Q: What does LDA (VWN) give for Mo2Nb3N5 (space group P-6m2)?
A: The density of states within about 0.2 eV of the Fermi energy is 0.414 states/eV per atom.

Task: estimate the LAK result for LaNi4Ge (space group Cmmm).
Answer: density of states within about 0.2 eV of the Fermi energy 0.632 states/eV per atom

Task: estimate the r2SCAN result for Ta6GaSi (space group Pm-3).
Answer: density of states within about 0.2 eV of the Fermi energy 1.168 states/eV per atom

Task: estimate the WC result for La3Cd (space group Pm-3m) (remark: doubtful).
Answer: density of states within about 0.2 eV of the Fermi energy 1.240 states/eV per atom and average vF 3.225 10⁵ m/s

Q: What does LDA give for TaRu3Ge2 (space group P4/mmm)?
A: The density of states within about 0.2 eV of the Fermi energy is 0.576 states/eV per atom.

Task: estimate the LDA result for Ti3TaC (space group Pm-3m).
Answer: density of states within about 0.2 eV of the Fermi energy 0.998 states/eV per atom

Task: estimate the PBEsol result for InGa4P2Sb3 (space group R3m) (at 4 GPa).
Answer: density of states within about 0.2 eV of the Fermi energy 0.029 states/eV per atom

Task: estimate the HISS+SOC result for Au2SiSb (space group R3m).
Answer: density of states within about 0.2 eV of the Fermi energy 0.387 states/eV per atom and average vF 9.677 10⁵ m/s